First-principles data

crystal, space group, system, theory, result
VMoRu6, Amm2, -, HSE06, density of states within about 0.4 eV of the Fermi level 0.923 states/eV per atom
Al3Ir2NiY3, "P31m, #157", "neutral missing Ir atom (v_Ir), 27-atom host supercell", HSE06, density of states within about 0.4 eV of the Fermi level 0.507 states/eV per atom
Al6CaPd, "P4/mmm, #123", "Cu-on-Pd substitution (Cu_Pd), substitution level 1/4", PBEsol, density of states within about 0.4 eV of the Fermi level 0.280 states/eV per atom
Al3Ga5N5P3, "P3m1, #156", "In-on-Ga substitution (In_Ga) (site 4 of 5), substitution level 1/15", PBEsol, density of states within about 0.4 eV of the Fermi level 0.083 states/eV per atom
AgAu2Sn, "P4/mmm, #123", "Pt-on-Ag substitution (Pt_Ag), substitution level 1/8", PBEsol, density of states within about 0.4 eV of the Fermi level 0.294 states/eV per atom
CaF2-type platinum dialuminide, -, "Sb-on-Pt substitution (Sb_Pt), substitution level 1/16", PBEsol, density of states within about 0.4 eV of the Fermi level 0.364 states/eV per atom
GaTiZnZr, "I-4m2, #119", "Nb-on-Zr substitution (Nb_Zr), substitution level 1/8", SG4, density of states within about 0.4 eV of the Fermi level 0.767 states/eV per atom
F2Rb, "I4/mmm, #139", "Cs-on-Rb substitution (Cs_Rb), substitution level 1/8", HSE06, density of states within about 0.4 eV of the Fermi level 0.680 states/eV per atom
Ag7Au3In2, "P2/m, #10", -, r²SCAN-L, density of states within about 0.4 eV of the Fermi level 0.310 states/eV per atom
GeTe2Y3, "P-3m1, #164", "neutral Te antisite on the Ge site (Te_Ge), 24-atom host supercell", r2SCAN, density of states within about 0.4 eV of the Fermi level 0.398 states/eV per atom
antiperovskite Fe3NNi, -, "Co-on-Ni substitution (Co_Ni), substitution level 1/8", r2SCAN, density of states within about 0.4 eV of the Fermi level 0.703 states/eV per atom; spin polarisation near the Fermi level -75.44 %; net spin moment of the cell 71.69 μB; largest spin moment on one atom 2.675 μB
SiTa3, "I-4, #82", -, r2SCAN, density of states within about 0.4 eV of the Fermi level 0.601 states/eV per atom
AuHf4S8, "I-4m2, #119", -, PBEsol, density of states within about 0.4 eV of the Fermi level 0.299 states/eV per atom
PPd8Zn2, "P4/mmm, #123", -, HSE06, density of states within about 0.4 eV of the Fermi level 0.419 states/eV per atom
SbSc3Se2, "C2/c, #15", "Te-on-Se substitution (Te_Se) (site 1 of 2), substitution level 1/12", PBEsol, density of states within about 0.4 eV of the Fermi level 0.530 states/eV per atom
Al4Pt3Rh, "R3, #146", -, r2SCAN, density of states within about 0.4 eV of the Fermi level 0.399 states/eV per atom